orthorhombic Mn1 O4 Ti1 (Cmmm) (double counting: following, bands: pbesol, kelvin: 600, wavelength: 633) was studied in PBEsol+DMFT at 600 K with no U on the anions, where its energy gap of the paramagnetic state in the DFT+DMFT calculation of optical properties equals 0.8 eV, its reflectance at a wavelength of 633 nm from dynamical mean-field theory equals 31 %, its absorption coefficient at a wavelength of 633 nm from dynamical mean-field theory equals 10.5 per μm, its threshold energy hν for an absorption coefficient of 5 per μm (insulator, DMFT) equals 1.8 eV and its DMFT solar absorptance of an insulating film 200 nm thick equals 53 %.
Within PBEsol+DMFT at 600 K with no U on the anions, monoclinic Mn1 O4 Pt1 (P21/c) (double counting: following, bands: pbesol, kelvin: 600, wavelength: 633) is found to have an energy gap of the paramagnetic state in the DFT+DMFT calculation of optical properties of 1.1 eV, a reflectance at a wavelength of 633 nm from dynamical mean-field theory of 31 %, an absorption coefficient at a wavelength of 633 nm from dynamical mean-field theory of 12.4 per μm, a threshold energy hν for an absorption coefficient of 5 per μm (insulator, DMFT) of 1.5 eV and a DMFT solar absorptance of an insulating film 200 nm thick of 62 %.
orthorhombic O4 Ru1 Tl2 (Pnma) (double counting: following, bands: r2scan, kelvin: 600, wavelength: 633) was studied in r²SCAN+DMFT at 600 K with no U on the anions (remark: as a metal, which may be false), where its energy gap of the paramagnetic state in the DFT+DMFT calculation of optical properties equals 0.0 eV, its reflectance at a wavelength of 633 nm from dynamical mean-field theory equals 19 %, its absorption coefficient at a wavelength of 633 nm from dynamical mean-field theory equals 8.8 per μm, its ∫σ_DMFT(ω)dω/∫σ_band(ω)dω for ħω below 0.5 eV equals 63 %, its fraction of incident solar energy absorbed by the flat metal surface in DMFT equals 80 % and its light transmittance τv (metal film, thickness 10 nm, DMFT) equals 76 %.
MnVO4 (P-1) (double counting: following, bands: pbesol, kelvin: 600, wavelength: 633) was studied in PBEsol+DMFT at 600 K with no U on the anions, where its energy gap of the paramagnetic state in the DFT+DMFT calculation of optical properties equals 0.8 eV, its reflectance at a wavelength of 633 nm from dynamical mean-field theory equals 29 %, its absorption coefficient at a wavelength of 633 nm from dynamical mean-field theory equals 13.7 per μm, its threshold energy hν for an absorption coefficient of 5 per μm (insulator, DMFT) equals 1.6 eV and its DMFT solar absorptance of an insulating film 200 nm thick equals 66 %.
tetragonal O2 V1 (I4/m) (double counting: following, bands: r2scan, kelvin: 600, wavelength: 633) was studied in r²SCAN+DMFT at 600 K with no U on the anions (remark: as a metal, which may be false), where its energy gap of the paramagnetic state in the DFT+DMFT calculation of optical properties equals 0.0 eV, its reflectance at a wavelength of 633 nm from dynamical mean-field theory equals 17 %, its absorption coefficient at a wavelength of 633 nm from dynamical mean-field theory equals 16.6 per μm, its ∫σ_DMFT(ω)dω/∫σ_band(ω)dω for ħω below 0.5 eV equals 23 %, its fraction of incident solar energy absorbed by the flat metal surface in DMFT equals 78 % and its light transmittance τv (metal film, thickness 10 nm, DMFT) equals 76 %. As measured, O2 V1 (monoclinic M) has a band gap of 0.7 eV (approximate, insulating low-temperature phase).